When tetragonal FeTa₂O₆ (ferrous tantalate) (space group P4₂/mnm) (600 K) is calculated with r2SCAN+U, the frequency below which phonons contribute 50% of κ_L in 100 nm grains is 86 cm^-1 and the frequency below which phonons contribute 90% of κ_L in 100 nm grains is 319 cm^-1.

We ran r2SCAN on rhombohedral Ba₂Mg(BO₃)₂ (space group R3̄m) (300 K) and found that its frequency below which phonons contribute 50% of κ_L in 100 nm grains is 84 cm^-1 and its frequency below which phonons contribute 90% of κ_L in 100 nm grains is 271 cm^-1.

When rhombohedral SrZr(BO₃)₂ (space group R3̄) (600 K) is calculated with r2SCAN, the frequency below which phonons contribute 50% of κ_L in 100 nm grains is 75 cm^-1 and the frequency below which phonons contribute 90% of κ_L in 100 nm grains is 246 cm^-1.

When trigonal WMoSe₂S₂ (space group P3̄m1) (600 K) is calculated with r2SCAN+rVV10, the frequency below which phonons contribute 50% of κ_L in 100 nm grains is 102 cm^-1 and the frequency below which phonons contribute 90% of κ_L in 100 nm grains is 142 cm^-1.

When orthorhombic CaMg₃O₄ (space group Cmmm) (600 K) is calculated with r2SCAN, the frequency below which phonons contribute 50% of κ_L in 100 nm grains is 165 cm^-1 and the frequency below which phonons contribute 90% of κ_L in 100 nm grains is 399 cm^-1.

When Al2TeS4 (space group I4/m) (at 600 K) is calculated with r2SCAN, the frequency below which phonons contribute 50% of κ_L in 100 nm grains is 63 cm^-1 and the frequency below which phonons contribute 90% of κ_L in 100 nm grains is 235 cm^-1.

We ran r2SCAN on rhombohedral Mn₂AlCr₃S₈ (space group R3̄m) (600 K) and found that its frequency below which phonons contribute 50% of κ_L in 100 nm grains is 81 cm^-1 and its frequency below which phonons contribute 90% of κ_L in 100 nm grains is 195 cm^-1.

When tetragonal Li₂SrGeS₄ (space group I4̄2m) (300 K) is calculated with r2SCAN, the frequency below which phonons contribute 50% of κ_L in 100 nm grains is 69 cm^-1 and the frequency below which phonons contribute 90% of κ_L in 100 nm grains is 190 cm^-1.

We ran r2SCAN on monoclinic Ca₂Si₅N₈ (space group Cc) (600 K) and found that its frequency below which phonons contribute 50% of κ_L in 100 nm grains is 118 cm^-1 and its frequency below which phonons contribute 90% of κ_L in 100 nm grains is 617 cm^-1.

When tetragonal CoCrS₂ (space group P4̄m2) (300 K) is calculated with r2SCAN+rVV10, the frequency below which phonons contribute 50% of κ_L in 100 nm grains is 72 cm^-1 and the frequency below which phonons contribute 90% of κ_L in 100 nm grains is 157 cm^-1.

We ran r2SCAN on orthorhombic Al₂SnO₄ (space group Ama2) (600 K) and found that its frequency below which phonons contribute 50% of κ_L in 100 nm grains is 79 cm^-1 and its frequency below which phonons contribute 90% of κ_L in 100 nm grains is 464 cm^-1.

We ran r2SCAN on orthorhombic Y₃O₄Br (space group Cmcm) (600 K) and found that its frequency below which phonons contribute 50% of κ_L in 100 nm grains is 115 cm^-1 and its frequency below which phonons contribute 90% of κ_L in 100 nm grains is 360 cm^-1.

We ran r2SCAN on hexagonal Sr₂Sn₃O₈ (space group P6₃mc) (600 K) and found that its frequency below which phonons contribute 50% of κ_L in 100 nm grains is 57 cm^-1 and its frequency below which phonons contribute 90% of κ_L in 100 nm grains is 232 cm^-1.

We ran r2SCAN on orthorhombic BaCaGa₄O₈ (space group Imm2) (600 K) and found that its frequency below which phonons contribute 50% of κ_L in 100 nm grains is 56 cm^-1 and its frequency below which phonons contribute 90% of κ_L in 100 nm grains is 266 cm^-1.

When orthorhombic ZnBeTe₂ (space group Pmn2₁) (600 K) is calculated with r2SCAN+rVV10, the frequency below which phonons contribute 50% of κ_L in 100 nm grains is 64 cm^-1 and the frequency below which phonons contribute 90% of κ_L in 100 nm grains is 112 cm^-1.

We ran r2SCAN+U on beta-diiron trioxide (300 K) and found that its frequency below which phonons contribute 50% of κ_L in 100 nm grains is 88 cm^-1 and its frequency below which phonons contribute 90% of κ_L in 100 nm grains is 221 cm^-1.

We ran r2SCAN+rVV10 on rhombohedral Ca₂P₂Se₆ (space group R3̄) (300 K) and found that its frequency below which phonons contribute 50% of κ_L in 100 nm grains is 45 cm^-1 and its frequency below which phonons contribute 90% of κ_L in 100 nm grains is 111 cm^-1.

We ran r2SCAN+U on YMn2O5 (space group Pbam) (at 600 K) and found that its frequency below which phonons contribute 50% of κ_L in 100 nm grains is 89 cm^-1 and its frequency below which phonons contribute 90% of κ_L in 100 nm grains is 279 cm^-1.

When stannite-type CuZn₂GaSe₄ (300 K) is calculated with r2SCAN, the frequency below which phonons contribute 50% of κ_L in 100 nm grains is 52 cm^-1 and the frequency below which phonons contribute 90% of κ_L in 100 nm grains is 108 cm^-1.

When orthorhombic Ca₂GeS₄ (space group Pnma) (300 K) is calculated with r2SCAN+rVV10, the frequency below which phonons contribute 50% of κ_L in 100 nm grains is 59 cm^-1 and the frequency below which phonons contribute 90% of κ_L in 100 nm grains is 153 cm^-1.

When hexagonal Na₃Sr₃GaP₄ (space group P6₃mc) (300 K) is calculated with r2SCAN+rVV10, the frequency below which phonons contribute 50% of κ_L in 100 nm grains is 43 cm^-1 and the frequency below which phonons contribute 90% of κ_L in 100 nm grains is 150 cm^-1.

We ran r2SCAN on PbFCl-type PrOCl (space group P4/nmm) (at 600 K) and found that its frequency below which phonons contribute 50% of κ_L in 100 nm grains is 96 cm^-1 and its frequency below which phonons contribute 90% of κ_L in 100 nm grains is 413 cm^-1.

We ran r2SCAN on Ca6SeS5 (space group C2/m) (at 600 K) and found that its frequency below which phonons contribute 50% of κ_L in 100 nm grains is 93 cm^-1 and its frequency below which phonons contribute 90% of κ_L in 100 nm grains is 202 cm^-1.

We ran r2SCAN+rVV10 on trigonal MoSeS (molybdenum sulfoselenide) (space group P3̄m1) (600 K) and found that its frequency below which phonons contribute 50% of κ_L in 100 nm grains is 97 cm^-1 and its frequency below which phonons contribute 90% of κ_L in 100 nm grains is 155 cm^-1.